Calculated properties

With PBE+D3(BJ), we obtain for ordered Cs0.75Li0.25Ge [Pnma, orthorhombic] a computed smallest direct gap of 1.042 eV.
Calculations on Mo4S5Te3 [Pm] (+3% uniaxial strain along [010]) with HSE06@PBE yield a computed smallest direct gap of 1.517 eV.
Calculations on C2HfSi [P63mc, hexagonal] (+1.6% isotropic strain within the (0001) plane) with GW (G0W0 from PBE) yield a computed smallest direct gap of 1.530 eV.
With rVV10, we obtain for GeN2OSi [Cc, monoclinic] a computed smallest direct gap of 3.715 eV.